{"compound": "Mg2Au3Bi(110) slab", "space_group": "P4/mmm", "system": "d_slab = 9.4 Å", "method": "PBEsol", "WF [eV]": 4.14}
{"compound": "TiCoAl", "space_group": "P63/mmc", "system": "(10-10) surface, 3.6 Å film", "method": "PBEsol", "WF [eV]": 3.12}